DFT results

Within HSE, C10H10F2O4S2 (P-1) is found to have a computed band gap of 4.98 eV.
Within r²SCAN, triclinic RbLuP$_2$S$_6$ (P$\bar{1}$, No. 2) is found to have a mean Bader charge (Rb) of 0.84 e, a mean Bader charge (Lu) of 2.02 e, a mean Bader charge (P) of 1.35 e and a mean Bader charge (S) of -0.93 e.
Within r²SCAN, RuRh4In5 (P4/mmm) (remark: metallic, and in good metals electrons carry most of the heat) is found to have a bulk over shear modulus of 2.47, a longitudinal sound speed of 4.94 km/s, a transverse sound speed of 2.53 km/s, a mean sound speed of 2.84 km/s, a Debye temperature of 332 K and a minimum lattice thermal conductivity of 0.86 W/(m K).
rhombohedral Hf$_2$AuAl$_3$ (R$\bar{3}$m, No. 166) was studied in r²SCAN, where its bulk modulus equals 142 GPa.
Within r²SCAN, tetragonal La$_2$Pt$_4$CuGe$_3$ (P$\bar{4}$m2, No. 115) is found to have a formation energy of -0.96 eV per atom.
Ba4PI3 (Cmmm) was studied in r2SCAN+rVV10, where its interband ε2 (0.5 eV) equals 18, its interband ε2 (0.75 eV) equals 8.4, its interband ε2 (1 eV) equals 3.7, its interband ε2 (1.25 eV) equals 1.8, its interband ε2 (1.5 eV) equals 1.4 and its interband ε2 (2 eV) equals 0.67.
Within r²SCAN, CsNpO2(CO3) (P63/mmc) is found to have a net magnetic moment of 0.00 μB per atom.
Experimentally, Ti2S (Pnnm) has a band gap of 0 eV (metallic, no gap). orthorhombic Ti$_2$S (Pnnm, No. 58) was studied in HSE, where its computed band gap equals 0.00 eV.
Within r2SCAN+U, triclinic Bi$_{25}$FeO$_{39}$ (P1, No. 1) is found to have a hole mass (at 4° from b) of 2.4 m_e, a hole mass (at 9° from the normal to the bc plane) of 3.8 m_e and a hole mass (at 10° from the normal to the ab plane) of 6.0 m_e.
orthorhombic CaSn$_3$S$_4$ (Cmmm, No. 65) was studied in r²SCAN, where its absorption of a small sphere in water (400 to 700 nm) equals 8.6 μm²/μm³ and its absorption of a small sphere in water (700 to 1350 nm) equals 2.3 μm²/μm³.
triclinic HgUI$_6$ (P$\bar{1}$, No. 2) was studied in r2SCAN+rVV10, where its electron mass (at 22° from [11−1]) equals 30 m_e.
KAgUS3 (No. 63) was studied in HSE, where its computed band gap equals 2.22 eV.